DFT results

r²SCAN on r²SCAN+rVV10 geometries gives a C atom (bonded to H, 2 C and Zr; one of 5 alike) of intact adsorbed ZrCp(NMe2)3 on Rh(111) (clean surface) (at a coverage of 1.01/nm²) (remark: the hole is probably overscreened in this small cell; a charge-transfer final state, so the main line may lie higher) a Bader atomic charge q(C) in the core-hole final state, hole charge counted of -1.29 e and a core-hole-induced increase in the adsorbate's Bader electron count (overestimates CT) of 0.79.
scalar-relativistic PBE0 gives the He–Pt pair (neutral atoms, isolated) (most stable electronic state found, E = 0 for the dissociated atoms) (remark: not checked against measurements; lacks spin-orbit coupling, which matters here) an interatomic potential at 0.6 Å of 140.8 eV, an interatomic potential at 0.7 Å of 80.33 eV, an interatomic potential at 0.8 Å of 46.71 eV, an interatomic potential at 0.9 Å of 27.21 eV, an interatomic potential at 1 Å of 15.69 eV and an interatomic potential at 1.1 Å of 8.902 eV.
optB88-vdW//rev-vdW-DF2 gives the surface reaction MoF6(ad) → MoF5(ad) + F(ad) on the Si termination of tetragonal MoSi2(112) in the presence of preadsorbed Si (16.9 atoms per nm²) (A = 1.24 nm²) (remark: this method puts whole depositions too far uphill; the layer rearranges into a lower form than its reference; the surface itself rearranges; an adsorbed state may be short-lived; a ligand has nearly left the adsorbed molecule; the layer has a lower arrangement that the search missed) a surface reaction energy ΔE, each adsorbate in its own cell of -0.59 eV.
B2GP-PLYP-D3(BJ)//ωB97X-D3(BJ) gives the gas-phase dissociative electron attachment e⁻ + GeF2Br → GeFBr + F⁻ (remark: not checked against measurements) a 0 K thermochemical threshold energy of -0.24 eV.
DFT-r2SCAN predicts that monoclinic P21/c ZrO2 with 12.5% cation-site Yb doping and 3.12% of O sites vacant for charge compensation (0 GPa, Zr28Yb4O62 quasirandom supercell, single configuration) (remark: not checked against measurements) has a one third of the trace of the optical dielectric tensor of 4.68.
DFT-HSE06 predicts that F_i in a supercell of m-HfO2(010) between TiN(001) electrode slabs with an added 3.7 O per nm² (2.6 Å from the terminating plane of the electrode at interface 1, density per area 9.4×10¹³ cm⁻²) (remark: one site in one model) has a Bader charge transfer from defect to electrode, in electrons gained by the electrode of -0.41 and a QTAIM atomic charge of F of -0.78 e.
rev-vdW-DF2//r²SCAN+rVV10 gives the reaction [C2H3O2]* + AlMe2(OiPr) → Me* + [C2H3O2]AlMe(OiPr) (AlMe2(OiPr) = isopropoxodimethylaluminium) at a full inhibitor layer of acetic acid (bound by AcOH + OH* → C2H3O2* + H2O; 3.4 per nm²), less one molecule per cell, on amorphous SiO2 surface with an OH density of 4.1 nm⁻² (supercell area of 1.45 nm²) (remark: not checked against measurements; one patch of a glass that a learned potential made; the slab has a lower form) a reaction energy from the separated reactants to the adsorbed products of -1.84 eV and a reaction energy between isolated reactants and isolated products of -1.07 eV.
HSE06 on r²SCAN geometries gives an O atom (bonded to 2 In and 1 Ga at 1.83 to 2.15 Å) in amorphous In-Ga-Zn oxide (In:Ga:Zn = 4:1:1) (defect-free, quenched sample 4) (remark: such values missed their lab check; a learned potential made the glass) an oxygen-17 quadrupolar coupling C_Q of 5.13 MHz.